Within DFT-HSE06, a Si atom (bonded to 1 F at 1.60 Å, 1 O at 1.64 Å and 2 Si at 2.33 Å; bonded to the added F; 0.6 Å into the Si from the Si/SiO2 interface at the channel's upper face) at a Si dangling bond (backed by two Si and one O) with added F (charge 0; 0.1 Å into the amorphous SiO2 from the Si/SiO2 interface at the channel's upper face) in a stack of Si(001)/SiO<sub>2</sub>/HfO<sub>2</sub> structure with lanthanum incorporated in the gate dielectric (remark: one small model of the interface) is found to have an IAO atomic charge of silicon in the electronic ground state of 1.14 e.

the splitting of surface-bound Si<sub>3</sub>H<sub>8</sub> into surface-bound SiH<sub>3</sub>SiH<sub>2</sub>SiH<sub>2</sub> and H on the Co/Si-terminated (100) face of CoSi already carrying 3.4 CH<sub>2</sub>CHCH<sub>2</sub> adsorbates per square nanometer (1.17 nm² cell) was studied in harmonic transition-state theory on RPBE//rev-vdW-DF2 (remark: the layer rearranges into a higher form than its reference, and a lower one may exist), where its log10 of the reactive sticking probability at 300 °C, assuming no blocking by the layer equals -11.7.

Within optB88-vdW//rev-vdW-DF2, the elementary step Al(CH<sub>3</sub>)<sub>3</sub>I* → Al(CH<sub>3</sub>)<sub>3</sub>* + I* on the Al/Cu-terminated η2-CuAl(001) surface, with cell axes ordered b < c < a (remark: the same calculation in rev-vdW-DF2 missed its lab check; only an estimate, as no saddle converged) is found to have a transition-state energy relative to the adsorbed reactant of 0.36 eV.

Within transition-state theory on rev-vdW-DF2//r2SCAN+rVV10, the reaction NH3(g) + C2H5* → NH2* + C2H6(g) (exchange with a surface group; the molecule's H atom bonds to the surface group's C atom, and the rest of the molecule stays on the surface) at a surface Ga atom on otherwise clean GaN(10-10) surface (a neighbouring N bears H, 1.32 nm² cell) (remark: not checked against measurements) is found to have a log₁₀ of the rate of crossing the barrier from the gas, per free site, in s⁻¹, at p = 1 Torr and T = 700 °C of 2.0, a log₁₀ of the rate of crossing the barrier from the gas, per free site, in s⁻¹, at p = 1 Torr and T = 900 °C of 2.1, a log₁₀ of the rate of crossing the barrier from the gas, per free site, in s⁻¹, at p = 1 Torr and T = 1100 °C of 2.2, a log10(k/s⁻¹) from the adsorbed state at 700 °C of 5.8, a log10(k/s⁻¹) from the adsorbed state at 900 °C of 7.1 and a log10(k/s⁻¹) from the adsorbed state at 1100 °C of 8.0.

the vapor-phase ligand metathesis of ScH<sub>2</sub>Br with AlH<sub>3</sub> giving ScH<sub>3</sub> and AlH<sub>2</sub>Br was studied in CCSD(T)//ωB97X-D3(BJ) (remark: not checked against measurements), where its enthalpy of reaction at 298 K equals 74.4 kJ/mol.

Within DFT-HSE06, a silicon vacancy near the interface of SiO<sub>2</sub> with the (001) surface of relaxed Si<sub>0.75</sub>Ge<sub>0.25</sub> (1.2 Å into the Si0.75Ge0.25 from interface 1, at a site bonded to 1 Ge + 1 O + 2 Si) (remark: one site in one model; one charge is only metastable; includes a wider rearrangement of the stack; the carrier is trapped on other atoms nearby; its rebonding leaves an atom further out short of a bond; this method missed its lab check; includes rebonding) is found to have a vertical charge transition level above the Si<sub>0.75</sub>Ge<sub>0.25</sub> VBM (charge +2 → +1) of 0.65 eV, a reorganization energy in the final charge state, q = +2 → +1 of 1.99 eV and a ΔQ (+2/+1) of 26.0 amu^½ Å.

[TaF<sub>2</sub>(OH)<sub>3</sub>(H<sub>2</sub>O)] = [TaOF<sub>2</sub>(OH)<sub>2</sub>(H<sub>2</sub>O)]⁻ + H⁺ in aqueous solution was studied in DLPNO-CCSD(T)/CBS//B3LYP-D4 plus ωB97M-V/SMD solvation with no outer waters and a literature proton hydration energy (remark: the same calculation in ωB97M-V/SMD missed its lab check; the method's mean absolute error on like measurements is 4.4 log units), where its pKa (25 °C) equals 0.5.

Within HSE06 on r2SCAN geometries, an O atom (bonded to 1 In and 3 Zn; 3.33 Å from the defect) at interstitial H (charge +1; as a hydroxyl; nearest metals Zn at 2.5 Å, In at 2.6 Å, Zn at 2.7 Å, Ga at 2.9 Å and Zn at 2.9 Å) in amorphous In-Ga-Zn oxide (In:Ga:Zn = 2:1:1) (remark: such values missed their lab check; a learned potential made the glass; includes a lasting rearrangement of the glass) is found to have a ¹⁷O C_Q of -1.25 MHz.

Within LC-ωPBE-D3(BJ)/SMD//B3LYP-D4 with no outer waters, the aqueous conversion of [B(C2H3O2)2(OH)(H2O)] (tetrahedral, singlet, ligand bound by 2 carboxyl O) to [B(C2H3O2)(C2H4O2)(OH)2] (tetrahedral, singlet, ligand bound by 2 carboxyl O, protonated at carboxyl O) (balanced by liquid water; ligand, in any protonation state: acetate) (remark: not checked against measurements) is found to have a standard Gibbs energy difference (products − reactants) at 25 °C of -4.5 kJ/mol.

An H atom (neighbours In at 1.69 Å (which has 3 O); nearest O at 2.50 and 2.67 Å) at an O vacancy with one H 2.7 Å away (charge -1; as H on metal; the missing O was bonded to 2 In and 1 Zn; the metals nearest to the vacant site are Zn at 1.7 Å, In at 1.7 Å, In at 2.3 Å, Zn at 3.2 Å and In at 3.3 Å) in a-InGaZnO<sub>4</sub> (low density, 5.53 g/cc) was studied in DFT-r2SCAN (remark: such values missed their lab check, which had only other elements; a learned potential made the glass; metals trap two of the electrons, and in HSE06 such forms are almost never as stable as charge +1), where its C_Q(²H) equals 0.069 MHz and its asymmetry parameter of the nuclear quadrupole interaction equals 0.04.

gaseous NbH4 (name: niobium tetrahydride) was studied in binary-encounter-Bethe (BEB) theory on G0W0 levels//ωB97X-D3(BJ) (remark: not checked against measurements), where its maximum total electron-impact ionization cross section equals 7.63 Å² and its electron energy at the ionization cross section maximum equals 61 eV.

Within PBEsol on HSE06 geometries, Ru<sub>Si</sub> in 4H-SiC (P6<sub>3</sub>mc, #186) (4H polytype, charge +1, spin 1/2, on the hexagonal site of Si, about C1 symmetry, nucleus: Si with 4 C at 1.88 to 1.91 Å, 3.1 Å from the atom with the most spin) (remark: sensitive to the k-mesh; the isotropic part lacks core polarization) is found to have a ²⁹Si isotropic hyperfine coupling constant of -25.7 MHz and a ²⁹Si anisotropic HFCC A<sub>aniso</sub> (A∥ = A<sub>iso</sub> + 2A_aniso) of -3.80 MHz.